First-principles data

Formula	Space group	Case	Method	Result
cubic CuSbTe	P213	-	r²SCAN	unsigned quadrupole coupling constant (QCC) of Sb 258 MHz; max. NQR freq. (Sb) 77.3 MHz; V_zz at the Te nucleus 12.6 ×10²¹ V/m²; η of the EFG at Te 0.00
tetragonal UNi2P2	I4/mmm	-	r²SCAN	Fermi-level density of states g(E_F) in the presence of SOC 0.52 per eV per atom
tetragonal Rb2KSbS4	I-42m	-	r²SCAN+rVV10	V_zz at the S nucleus 20.2 ×10²¹ V/m²; η of the EFG at S 0.01; unsigned quadrupole coupling constant (QCC) of S 33.9 MHz; max. NQR freq. (S) 16.9 MHz
tetragonal PdAg4Zn5	P4/mmm	-	r²SCAN	Pd–Zn nearest-neighbor distance 2.63 Å; Ag–Zn nearest-neighbor distance 2.72 Å
monoclinic NdSmBr3	C2/m	-	r²SCAN+rVV10 shifted to the HSE06 gap	n(0) 2.84; high-frequency relative permittivity 8.07; index of refraction at 589 nm 2.86; double refraction at long wavelengths 0.254; birefringence (λ = 589 nm) 1.405; direct absorption edge (α = 1 μm⁻¹) 1.13 eV
monoclinic ZnFeAs2O7	P21/c	-	r²SCAN+U	effective mass of electrons 0.37 m_0
Sr2RhPt3Ge4	P-4m2	-	r²SCAN	V_zz at the Sr nucleus 1.66 ×10²¹ V/m²; η of the EFG at Sr 0.11; unsigned quadrupole coupling constant (QCC) of Sr 12.2 MHz; max. NQR freq. (Sr) 2.04 MHz
Sc4Pd2CuIn	R-3m	-	r²SCAN	imaginary part of the interband dielectric function at 0.5 eV 98; imaginary part of the interband dielectric function at 0.75 eV 42; imaginary part of the interband dielectric function at 1 eV 16; imaginary part of the interband dielectric function at 1.25 eV 9.5; imaginary part of the interband dielectric function at 1.5 eV 7.1; imaginary part of the interband dielectric function at 2 eV 7.5
orthorhombic HfBe	Cmcm	-	r²SCAN	Fermi-level density of states 0.84 per eV per atom
orthorhombic Fr2CmO3	Cmc21	-	r²SCAN	theoretical band gap with SOC 0.00 eV
orthorhombic CaYO(BO3)	Pnma	-	r²SCAN	effective mass of electrons 0.62 m_0
tetragonal SrCrAmO4	I4mm	-	r²SCAN+U	average Bader volume per Sr atom 15.6 Å^3; average Bader volume per Cr atom 7.2 Å^3; average Bader volume per Am atom 17.8 Å^3; average Bader volume per O atom 12.5 Å^3
tetragonal Hf3Co2Rh	P4/mmm	-	r²SCAN	G-modulus 72.3 GPa; Young's modulus E 189 GPa; Poisson's coefficient ν 0.31; mass per unit volume 12.8 g/cm^3; modulus of hydrostatic compression 164 GPa; A_U 0.06
tetragonal La2Mg17Ru4	I-42m	-	r²SCAN	bare plasma frequency ω_pl 2.21 eV; root-mean-square Fermi velocity 2.93 ×10⁵ m/s; ρλ 32.4 ×10⁻¹⁶ Ω m²; ω_p,min 2.21 eV; maximum Drude plasma frequency 2.22 eV; product of resistivity and electron mean free path along the most favourable axis 30.6 ×10⁻¹⁶ Ω m²
rhombohedral Zr6SnN	R-3	Mössbauer signal from 119Sn nuclei	r²SCAN	Sn IS vs. CaSnO3 or SnO2 1.51 mm/s; Sn quadrupole splitting -0.50 mm/s; V_zz at the Sn nucleus 6.03 ×10²¹ V/m²; η of the EFG at Sn 0.00
orthorhombic ZrCrAl	Amm2	-	r²SCAN+SOC	magnetocrystalline anisotropy K 0.24 MJ/m³; MCA energy 0.080 meV per magnetic atom; anisotropy field 2.7 T; magnetic hardness parameter κ 2.48; theoretical (BH)_max 10 kJ/m³; spin part of the magnetisation 0.22 T